Computed values

DFT-HSE06 run on Zn₂VO₄ (C2/m) finished: volume = 11.3 Å³/atom
DFT-HSE06 run on GeMoTe₃ (R3̄) finished: magnetic moment = 0.60 μB/atom
DFT-HSE06 run on ordered Zn₀.₂₅Cd₀.₂₅Hg₀.₅Se₀.₂₅S₀.₅Te₀.₂₅ (Pm) finished: computed band gap = 0.54 eV
LAK run on Ti₂NbN₃ (I4/mmm) finished: density of states within about 0.2 eV of the Fermi level = 0.427 states/eV per atom
DFT-PBEsol run on K3Ag3Sb2 (R-3m) finished: elastic constant C13 = 13.27 GPa, elastic constant C33 = 41.18 GPa, elastic constant C44 = 11.96 GPa, Poisson's ratio (Hill average) = 0.286, longitudinal speed of sound in a polycrystal = 2.792 km/s, transverse speed of sound in a polycrystal = 1.529 km/s
r2SCAN+rVV10+SOC run on Hf₅BN₄ (I4/m), external pressure of 6 GPa finished: computed band gap = 0.00 eV
HSE12s run on KRbI2O6 (Pm) (remark: without LO-TO splitting) finished: highest zone-center phonon = 860 cm-1
DFT-PBEsol run on Zr₂MgAl (Pmmm) finished: density of states within about 0.2 eV of the Fermi level = 0.813 states/eV per atom, mean Fermi velocity = 3.171 10⁵ m/s, shear modulus (Hill average) = 40.47 GPa, Young's modulus (Hill average) = 105.4 GPa, Drude plasma energy (mean over directions) = 3.838 eV, resistivity times mean free path, ρλ (mean over directions) = 13.22 10⁻¹⁶ Ω m²